Simulation summary

Within DFT (r2SCAN), the Pt_P defect in chalcopyrite-type CuN2P (dopant: Pt, 6.25%) is found to have a lattice parameter a of 4.468 angstrom, a cell parameter along the c axis of 7.816 angstrom, an average nearest-neighbor distance at the 4-coordinate dopant site of 2.002 angstrom and a relative change in volume per atom of 1.954 %.

The Sn_Mn defect (4-fold site) in LaMn7O12 [Im-3, No. 204] (sublattice concentration 1/14) was studied in DFT (r2SCAN), where its lattice parameter a equals 7.511 angstrom, its average nearest-neighbor distance at the 4-coordinate dopant site equals 2.020 angstrom and its relative change in volume per atom equals 2.181 %.

Within DFT (r2SCAN), the Pb_V defect in Br6Cs2V [Fm-3m, No. 225] (sublattice concentration 1/4) is found to have a lattice parameter a of 10.83 angstrom, an average nearest-neighbor distance at the 6-coordinate dopant site of 2.723 angstrom and a relative change in volume per atom of 2.483 %.

The In_Ru defect (14-fold site) in Al4NiPtRu2 [P4mm, No. 99] (sublattice concentration 1/8) was studied in DFT (r2SCAN), where its lattice parameter a equals 3.042 angstrom, its cell parameter along the c axis equals 11.61 angstrom, its average nearest-neighbor distance at the 14-coordinate dopant site equals 2.853 angstrom and its relative change in volume per atom equals 2.011 %.

Within r²SCAN+D3(BJ), the Cl_S defect (site 4 of 4) in MoS4Se2Te2W3 [P3m1, No. 156] (sublattice concentration 1/16) is found to have a lattice parameter a of 3.294 angstrom, a cell parameter along the c axis of 25.97 angstrom, an average nearest-neighbor distance at the 3-coordinate dopant site of 2.532 angstrom and a relative change in volume per atom of 0.450 %.

Within DFT (r2SCAN), Ta2TiC3 [P-3m1] is found to have a lattice parameter a of 3.130 angstrom and a cell parameter along the c axis of 15.29 angstrom.

Fe2O6PbSn [Pmn21, No. 31] was studied in DFT (PBEsol) (remark: not the ground state), where its lattice parameter a equals 7.592 angstrom, its lattice parameter b equals 5.523 angstrom, its cell parameter along the c axis equals 5.315 angstrom, its D_calc equals 7.951 g/cc, its mean nearest-neighbour distance equals 1.993 angstrom and its shortest interatomic distance d_min equals 1.896 angstrom.

Within DFT (r2SCAN), the Cu_Ag defect in AgPd5Y2 [I4/mmm, No. 139] (sublattice concentration 1/4) is found to have a lattice parameter a of 5.873 angstrom, a cell parameter along the c axis of 8.023 angstrom, an average nearest-neighbor distance at the 12-coordinate dopant site of 2.865 angstrom and a relative change in volume per atom of -0.840 %.

InGa5Se5S [Cm] was studied in r²SCAN+D3(BJ), where its lattice parameter a equals 16.22 angstrom, its lattice parameter b equals 3.772 angstrom, its cell parameter along the c axis equals 11.86 angstrom, its D_calc equals 4.975 g/cc, its mean nearest-neighbour distance equals 2.434 angstrom and its conventional-cell β equals 125.0 deg.

Within DFT (r2SCAN), Ga7PdY2 [P-4m2, No. 115] is found to have a lattice parameter a of 4.175 angstrom and a cell parameter along the c axis of 10.66 angstrom.

The Ga_Sn defect (site 3 of 4) in S7Se3Sn4Ta [P3m1, No. 156] (sublattice concentration 1/12) was studied in r²SCAN+D3(BJ), where its lattice parameter a equals 3.625 angstrom, its cell parameter along the c axis equals 30.18 angstrom, its average nearest-neighbor distance at the 6-coordinate dopant site equals 2.538 angstrom and its relative change in volume per atom equals -1.163 %.

Within DFT (r2SCAN), Si substituting for Al (3-fold site) in RhAl3 [P63/mmc] (1 in 24) is found to have a lattice parameter a of 4.246 angstrom, a cell parameter along the c axis of 7.742 angstrom, an average nearest-neighbor distance at the 3-coordinate dopant site of 2.404 angstrom and a relative change in volume per atom of -0.443 %.

Ag2BaO2 [I41/amd, No. 141] was studied in DFT (r2SCAN), where its lattice parameter a equals 5.856 angstrom, its cell parameter along the c axis equals 10.81 angstrom, its D_calc equals 6.901 g/cc, its mean nearest-neighbour distance equals 2.178 angstrom and its mean nearest-neighbour (NN) distance of silver for a coordination number of 2 equals 2.077 angstrom.

The Si_Ga defect in GaPtSr [P-6m2, No. 187] (sublattice concentration 1/8) was studied in DFT (r2SCAN), where its lattice parameter a equals 4.295 angstrom, its cell parameter along the c axis equals 4.533 angstrom, its average nearest-neighbor distance at the 3-coordinate dopant site equals 2.376 angstrom and its relative change in volume per atom equals -0.569 %.

The Br_O defect (site 3 of 3) in Ba2LaO6Ru [P-1, No. 2] (sublattice concentration 1/18) was studied in DFT (r2SCAN) (remark: not the ground state), where its lattice parameter a equals 5.987 angstrom, its lattice parameter b equals 6.056 angstrom, its cell parameter along the c axis equals 6.244 angstrom, its ⟨dNN⟩ at the dopant site equals 2.473 angstrom and its relative change in volume per atom equals 3.760 %.

Within DFT (r2SCAN), AlScTiZr [P4/nmm, No. 129] is found to have a lattice parameter a of 4.196 angstrom, a cell parameter along the c axis of 8.936 angstrom, a D_calc of 4.455 g/cc, a mean nearest-neighbour distance of 2.951 angstrom and a shortest interatomic distance d_min of 2.935 angstrom.

The Nb_Ta defect (site 2 of 3) in RhTa5 [P4/mmm, No. 123] (sublattice concentration 1/20) was studied in DFT (r2SCAN), where its lattice parameter a equals 3.256 angstrom, its cell parameter along the c axis equals 9.760 angstrom, its average nearest-neighbor distance at the 14-coordinate dopant site equals 3.002 angstrom and its relative change in volume per atom equals 0.048 %.

Within DFT (PBEsol), the Sc_La defect in AlBaLaS4 [P21/m, No. 11] (sublattice concentration 1/4) is found to have a lattice parameter a of 6.537 angstrom, a lattice parameter b of 6.585 angstrom, a cell parameter along the c axis of 8.394 angstrom, an average nearest-neighbor distance at the 6-coordinate dopant site of 2.667 angstrom and a relative change in volume per atom of -1.536 %.

Within DFT (r2SCAN), Se substituting for O in AgAlO2 [P63/mmc] (1 in 16) is found to have a lattice parameter a of 2.912 angstrom, a cell parameter along the c axis of 12.67 angstrom, an average nearest-neighbor distance at the 4-coordinate dopant site of 2.370 angstrom and a relative change in volume per atom of 5.755 %.

Within DFT (r2SCAN), Co2ScSn [P4/mmm, No. 123] is found to have a lattice parameter a of 4.325 angstrom, a cell parameter along the c axis of 3.201 angstrom, a D_calc of 7.807 g/cc, a mean nearest-neighbour distance of 2.690 angstrom and a mean nearest-neighbour (NN) distance of cobalt for a coordination number of 8 of 2.690 angstrom.

Within DFT (r2SCAN), the Li_Cu defect in CuSc3 [Pnma, No. 62] (sublattice concentration 1/8) is found to have a lattice parameter a of 6.257 angstrom, a lattice parameter b of 8.826 angstrom, a cell parameter along the c axis of 6.104 angstrom, an average nearest-neighbor distance at the 8-coordinate dopant site of 2.927 angstrom and a relative change in volume per atom of 0.794 %.

Within DFT (r2SCAN), the As_Se defect in CuGaMg2Se4 [I-42m, No. 121] (sublattice concentration 1/20) is found to have a lattice parameter a of 5.787 angstrom, a cell parameter along the c axis of 11.50 angstrom, an average nearest-neighbor distance at the 4-coordinate dopant site of 2.480 angstrom and a relative change in volume per atom of 0.241 %.

The Ca_Ta defect in N5Ta4 [I4/m, No. 87] (dopant: Ca, 6.25%) was studied in DFT (r2SCAN), where its lattice parameter a equals 6.913 angstrom, its cell parameter along the c axis equals 4.267 angstrom, its average nearest-neighbor distance at the 6-coordinate dopant site equals 2.264 angstrom and its relative change in volume per atom equals 1.448 %.

Within DFT (r2SCAN), Sc2MnPd9 [P4/mmm] is found to have a lattice parameter a of 3.953 angstrom and a cell parameter along the c axis of 11.85 angstrom.